Calculated properties

[transition-state theory on RPBE with PBEsol's prefactor] single Au adatom at an A step (with a square microfacet) of Pd(111) (remark: the same calculation in r2SCAN+rVV10 missed its lab check on barriers; the slab's magnetism may be an artefact; the prefactor is assumed, and may be tenfold off): push-out rate per path for descending the step at 25 °C = 7200 s⁻¹, push-out rate per path for descending the step at 100 °C = 330000 s⁻¹, push-out rate per path for descending the step at 250 °C = 2.5e+07 s⁻¹, push-out rate per path for descending the step at 400 °C = 2.8e+08 s⁻¹
[PBEsol ΔSCF on r²SCAN geometries] monoclinic-phase HfO2(001) capacitor with TaN(001) electrodes, N atom (bonded to 1 Ta at 1.97 Å and 2 Hf at 2.02 to 2.08 Å; 0.2 Å from the defect's centre; 1.9 Å into the monoclinic HfO2(001) from the electrode's outer plane) at an O vacancy (2.0 Å into the monoclinic HfO2(001) from the electrode's outer plane) in a stack (remark: atoms' shifts narrowly missed their lab check; one small model of the interface; the stack has a lower, rebuilt form; atoms move off their sites): Fermi-level-referenced N 1s binding energy (calibrated with one measured line) = 396.82 eV, shift in the nitrogen 1s binding energy from its average in the interior of the electrode in the structure without the defect = -1.19 eV, initial-state term of the N 1s XPS chemical shift, measured from the mean peak position within the electrode of the model without the defect = -1.41 eV, final-state contribution to the N 1s core-level shift relative to the mean line inside the electrode without the defect = 0.22 eV
[DD-r²SCAN] beta-Si3N4, P–O complex (P_Si–O_i), net spin moment: 1 μB for charge -2, 0 μB for charge -3, metastable defect configuration for charge -2 (remark: it has rearranged away from the named sites; one charge is never the lowest (negative U); from an extrapolated curve; such barriers missed their lab check, and real ones can be far lower): hole capture barrier E_b (classical, CCD, initial charge state q = -3) = 1.80 eV
[PBE0-D3(BJ) on r²SCAN+rVV10 geometries] amorphous SiO2 with one OH group to six Si (modelled as Si36O75H6), one NH3 molecule, at one cell's bottleneck, in a ring of 11 Si and 11 O atoms, centred 2.21 Å from the nearest atom of the undisturbed glass, closest contact H to O 2.02 Å (remark: not checked against measurements; the glass is a bond-switching model; a lower path may be missing): permeation activation energy E_P (maximum along the most favorable pathway through the glass, measured from the free gas) = 0.40 eV, diffusion activation energy E_D (maximum along the most favourable pathway through the glass, measured from the most stable site) = 1.27 eV
[DFT-r2SCAN] oxygen vacancy near the a-La2O3/a-SiO2 interface, a-La2O3, 4.9 Å from interface 1, 4-La-bonded site, E_F at a-La2O3 VBM, chemical potential from the O2 molecule (remark: one site in one model; includes a wider rearrangement of the stack; the carrier is trapped on other atoms nearby; not converged with the cell's size; not checked against measurements): E^f (q = -1) = 8.95 eV
[RPBE//rev-vdW-DF2] 1,3-CHD/Ir(100), chd: 1,3-cyclohexadiene (remark: the same calculation in rev-vdW-DF2 missed its lab check on binding energies): ΔG of adsorption at 200 °C and a pressure of 10 Pa, harmonic adsorbate model = 0.03 eV, ΔG of adsorption at 300 °C and a pressure of 10 Pa, harmonic adsorbate model = 0.32 eV, ΔG of adsorption at 400 °C and a pressure of 10 Pa, harmonic adsorbate model = 0.60 eV
[r²SCAN with HSE06 band edges] HfZrO4 (space group P21), interstitial Au, ordered alloy, at the chemical-potential limit that minimizes the defect formation energy, μ_Au = 0 eV referenced to the element (remark: a lower state may be missing; an unsure finite-size correction; not checked against measurements): ΔE_f(q = +4) with the Fermi energy at the VBM = 0.36 eV
[r²SCAN ΔSCF on r²SCAN+rVV10 geometries] OH-terminated amorphous HfO2 (6.7 OH nm⁻²), O atom (bonded to S, and to Hf of the surface) of intact adsorbed SOCl2, adsorption density 0.84 nm⁻² (remark: its lab check passed, but had no case like this; one small patch, and a learned potential made the glass; at best metastable, as a reacted form is lower): BE(O 1s) relative to E_vac of the surface prior to adsorption (single-line experimental calibration) = 537.51 eV, ΔE_B(O 1s) relative to the substrate line = 3.16 eV, initial-state term of ΔE_B(O 1s) relative to the substrate line = 2.81 eV, O 1s final-state shift vs. the substrate line = 0.35 eV
[r²SCAN+rVV10] α-quartz SiO2(10-10) with 7.6 vicinal silanols per nm², after adsorbing 3.1 HCl per nm², in-plane supercell area: 1.31 nm2: Bader charge state (average net charge) of newly added H attached to 1 Cl = 0.43 e, mean H-Cl bond distance for added H coordinated to 1 Cl = 1.336 Å
[LAK on r²SCAN geometries] amorphous Ga2O3, Ga atom (bonded to 4 O; 3.26 Å from the defect) at an O vacancy holding two H (charge +2; as one H on metal and a hydroxyl; the missing O was bonded to 3 Ga; nearest metals Ga at 1.8 Å, Ga at 1.8 Å, Ga at 2.3 Å, Ga at 2.9 Å and Ga at 3.3 Å) (remark: such values missed their lab check; a learned potential made the glass): ⁷¹Ga NMR quadrupolar coupling parameter C_Q = 14.6 MHz
[RPBE//r²SCAN+rVV10] alpha-AlF3 (01-12) slab with one surplus AlF3 formula unit on the surface, reaction Al(OH)3* → Al(OH)3(g) at the added Al atom (originally bonded to 5 F), in-plane supercell area: 1.92 nm2 (remark: not checked against measurements; a state is an ion pair, not a neutral adsorbed molecule): E_des of the etch product = 2.79 eV
[r²SCAN with HSE06 band edges] rhombohedral LiNbO3 (space group R3c), Ir atom occupying a Li lattice site, Δμ_i = 0 for all elements, relative to the elemental phases (remark: not checked against measurements): defect formation energy E^f for a mid-gap Fermi level = 3.35 eV, favoured charge state with the Fermi energy at the middle of the band gap = 2 e
[DFT (LDA)] SnS-type SnGeSSe monolayer with Ge and S on top and Sn and Se on the bottom, optimized from a polar starting geometry (remark: not checked against measurements): cation effective charge over the full polar displacement = 4.6 e
[DD-r²SCAN + one-dimensional multiphonon theory with HSE06 coupling] MgO, Fe atom occupying a Mg lattice site, net magnetization 4 μB (q = +2), 5 μB (q = +1) (remark: from an extrapolated curve; other routes probably dominate; such values missed their lab check badly, and real capture can be far faster): direct non-radiative multiphonon capture cross-section for holes at room temperature, defect initially in charge state +1 = 6.2e-22 cm²
[DFT-r2SCAN] non-crystalline In–Ga–Zn oxide with [In]:[Ga]:[Zn] = 5:1:3, Zn atom (bonded to 5 O; 3.01 Å from the defect) at interstitial H (charge +1; as a hydroxyl; nearest metals Ga at 2.3 Å, In at 2.5 Å, Ga at 2.8 Å, In at 2.9 Å and Zn at 3.0 Å) (remark: not checked against measurements; a learned potential made the glass; includes a lasting rearrangement of the glass; without the cell's charged background, about 0.2 eV higher per unit of positive charge; with the core hole its sign may differ): initial-state Zn 1s core-level binding energy shift relative to the Zn average in the defect-free film = -0.01 eV, defect-induced initial-state shift in the Zn 1s binding energy of the same atom = 0.37 eV
[r²SCAN with a full core hole] non-crystalline In–Ga–Zn oxide with [In]:[Ga]:[Zn] = 2:1:3, O atom (of a hydroxyl; neighbours Zn at 2.01 Å (which has 4 O), Zn at 2.02 Å (4 O), Zn at 2.04 Å (4 O); H at 0.979 Å; 0.98 Å from the defect) at interstitial H (charge +1; as a hydroxyl; nearest metals Zn at 2.5 Å, Zn at 2.5 Å, In at 2.7 Å, Zn at 2.7 Å and In at 3.0 Å) (remark: such values missed their lab check; a learned potential made the glass): O K-edge onset energy relative to that of the same atom in the defect-free cell = 2.54 eV, centre-of-gravity shift of the O K-edge absorption spectrum with respect to the same atom in the defect-free cell = 0.99 eV
[DFT-HSE06] diamond cubic Si (space group Fd-3m), Te on Si's site next to Te on Si's site, net spin 1 μB at charge +1 and 0 μB at charge 0 (remark: depends on the cell's size; such barriers missed their lab check, and real ones can be far lower): classical electron trapping barrier from configuration-coordinate potential energy curves, defect charge +1 before capture = 0.13 eV, Marcus barrier for electron capture in charge state +1 = 0.08 eV
[r²SCAN with semicore states] amorphous indium-gallium oxide (1:5 In:Ga), Ga atom (bonded to 4 O at 1.82 to 1.96 Å), defect-free, melt-quenched sample 5 (remark: such values missed their lab check; a learned potential made the glass): ⁷¹Ga NMR quadrupolar coupling parameter C_Q = 22.2 MHz
[harmonic transition-state theory on rev-vdW-DF2] SiH2I2(a) → SiHI2(a) + H(a) on Si-terminated t-MoSi2(112) predosed to a coverage of 6.5 Br atoms/nm², periodic surface cell of 1.24 square nanometres (remark: this method missed its lab check on clean surfaces' barriers; the surface itself rearranges; the layer has a lower arrangement that the search missed; the layer rearranges into a higher form than its reference, and a lower one may exist): log₁₀ of the forward rate constant k_f (s⁻¹) at 200 °C = -3.0, log₁₀ of the forward rate constant k_f (s⁻¹) at 300 °C = -0.2, log₁₀ of the forward rate constant k_f (s⁻¹) at 400 °C = 1.7
[HISS] H_i near the SiO2/GaN interfaces (polar faces of GaN), 1.6 Å into the amorphous SiO2 from interface 1, the Ga face, (0001), of GaN against SiO2, bonded to 1 O at charge +1, bonded to 1 Ga at charge -1 (remark: one site in one model; shallow levels aren't counted): stable charge state at the VBM of GaN = 1 e, stable charge state at the CBM of GaN = -1 e
[G0W0@ωB97X-D3(BJ)//ωB97X-D3(BJ)] gaseous SiCl(NMe2), name: chloro(dimethylamido)silicon: ionisation energy of occupied level 1, counted from the highest, degenerate levels grouped = 9.3 eV, ionisation energy of occupied level 2, counted from the highest, degenerate levels grouped = 9.7 eV, ionisation energy of occupied level 3, counted from the highest, degenerate levels grouped = 11.7 eV, ionisation energy of occupied level 4, counted from the highest, degenerate levels grouped = 12.0 eV, ionisation energy of occupied level 5, counted from the highest, degenerate levels grouped = 13.0 eV, ionisation energy of occupied level 6, counted from the highest, degenerate levels grouped = 13.8 eV
[r²SCAN with half a core hole] amorphous InGaZnO4 with a low mass density of 4.75 g cm⁻³, O atom (neighbours Ga at 1.83 Å (which has 3 O), In at 2.03 Å (5 O), Zn at 2.10 Å (4 O); 3.14 Å from the defect) at an O vacancy (charge 0; the missing O was bonded to 1 In, 1 Ga and 1 Zn; nearest metals In at 1.6 Å, Ga at 1.7 Å, Zn at 1.8 Å, In at 3.7 Å and Zn at 4.0 Å) (remark: such values missed their lab check; a learned potential made the glass): O K-edge onset energy relative to that of the same atom in the defect-free cell = -0.75 eV, centre-of-gravity shift of the O K-edge absorption spectrum with respect to the same atom in the defect-free cell = 0.00 eV
[rev-vdW-DF2] a bilayer of H-MoSeTe (Se-Mo-Te from the bottom) on H-MoSeTe (Te-Mo-Se from the bottom) in AbA BaB stacking, sites lettered from the bottom, anions in capitals (remark: not checked against measurements; sensitive to the choice of valence shells): d_int (distance between the layers' facing atomic planes) = 3.123 Å
[LAK on r²SCAN geometries] non-crystalline In–Ga–Zn oxide with [In]:[Ga]:[Zn] = 5:1:6, O atom (bonded to 3 In at 2.06 to 2.11 Å), defect-free, melt-quenched sample 6 (remark: such values missed their lab check; a learned potential made the glass): ¹⁷O QCC (C_Q) = 4.57 MHz
[harmonic transition-state theory on RPBE//rev-vdW-DF2] the reaction ScCp3* → ScCp2* + (Cp)* on Sc/Si-terminated ScSi(010) (axes c < a < b) (remark: an adsorbate's ring lies on the surface, and has nearly left its metal; only an estimate, as no saddle converged): log₁₀ of the forward rate constant k_f (s⁻¹) at 200 °C = 13.0, log₁₀ of the forward rate constant k_f (s⁻¹) at 300 °C = 13.1, log₁₀ of the forward rate constant k_f (s⁻¹) at 400 °C = 13.1
[HSE06 ΔSCF] monoclinic HfO2(001) on amorphous SiO2, O atom (bonded to 1 Si at 1.62 Å and 2 Hf at 2.08 to 2.48 Å; 2.8 Å from the defect's centre; 0.2 Å into the monoclinic HfO2 from the interface) at an O vacancy (charge 0; 0.6 Å into the amorphous SiO2 from the interface) in a stack (remark: atoms' shifts narrowly missed their lab check; one small model of the interface): O 1s binding energy shift with respect to the same atom without the defect = -0.06 eV
[DFT-HSE06] tetragonal SrTiO3 (space group I4/mcm), Cr on Ti's site, charge +1, spin 1/2, about C1 symmetry, nucleus: O with 1 Cr at 1.75 Å, 1 Ti at 2.28 Å and 3 Sr at 2.63 to 2.82 Å, 1.75 Å from the atom with the most spin (remark: some of the distortion may be the host's own): Fermi contact hyperfine coupling a_iso of ¹⁷O = 6.75 MHz, ¹⁷O anisotropic HFCC A_aniso (A∥ = A_iso + 2A_aniso) = -4.66 MHz, ¹⁷O quadrupolar coupling constant C_Q = -2.72 MHz, asymmetry parameter η = 0.61, Voronoi atomic spin population ρ = -0.083 electrons, s-orbital spin population in the atom's PAW sphere = -0.002 electrons
[DFT-r2SCAN] ZnTe, Sb atom occupying a Zn lattice site, net magnetization 0 μB (q = +1), 1 μB (q = 0) (remark: such energies were too low in their lab check): E_opt (vertical), electron photoionization to the conduction band from charge 0 = 1.33 eV, vertical emission energy for recombination of a valence band hole with the defect in charge state 0 = 0.47 eV
[r²SCAN+rVV10//rev-vdW-DF2] reaction Ni(EtCp)2* → Ni(cyclo[C(CHCH3)CHCHCHCH])(EtCp)* + H* on Al-terminated NiAl(100) (remark: this method puts whole depositions too far uphill; a bond is so stretched that an adsorbate may be little more than its pieces): ΔE_r (each adsorbed species calculated separately) = -3.27 eV
[HISS] monoclinic ZrO2, Ag atom occupying a Zr lattice site, net magnetization 1 μB (q = -2), 0 μB (q = -3) (remark: this method missed its lab check): (-2/-3) defect level above the top of the valence band = 3.33 eV, (-2/-3) defect level below the bottom of the conduction band = 2.80 eV
[DFT-r2SCAN] amorphous In-Ga-Zn oxide (In:Ga:Zn = 1:2:1), Zn atom (bonded to 3 O and 1 H; to 4 O without the defect; 1.91 Å from the defect) at an O vacancy holding one H (charge -1; as H on metal; the missing O was bonded to 1 In, 1 Ga and 1 Zn; nearest metals In at 1.6 Å, Zn at 1.9 Å, Ga at 2.1 Å, Ga at 3.1 Å and Ga at 3.3 Å) (remark: such values missed their lab check; a learned potential made the glass; it may ionize in a larger cell; metals trap two of the electrons, and in HSE06 such forms are almost never as stable as charge +1; includes a lasting rearrangement of the glass): ⁶⁷Zn NQCC (C_Q) = 14.8 MHz, electric field gradient asymmetry parameter = 0.30
[DFT-r2SCAN] GaAs, Pd atom occupying a Ga lattice site, minimum-energy configuration at every charge state (remark: the spin is unsure): isotropic elastic dipole in charge state 0 (positive for lattice expansion) = 0.2 eV